LaNaO6Ti2 (C2/m, no. 12) by HSE06 => mean atomic volume 15.9 Å³ per atom
BrClILi3 (Cc, no. 9) by GW (G0W0@r²SCAN) => calculated lowest direct bandgap 7.015 eV